DFT results

OH-terminated α-cristobalite SiO2(101) with 4.9 single Si-OH groups per nm², band of the Si-O stretch of OH bonded to Si (mixed with the bend of OH bonded to Si; motion of the slab's own bonds; one mode per cell) at the reacting site before the step Hf-O-H* + Hf(NMe2)4 → Hf-O-Hf(NMe2)3* + HNMe2 (earlier: HfCl4 binds at O-H and loses Cl as HCl, then H2O replaces the grafted group's Cl with OH, releasing HCl (three times)), 1.6 nm² cell by rev-vdW-DF2 (remark: not checked against measurements) => integrated IR absorption intensity per cell, polarised along the surface normal 55 km/mol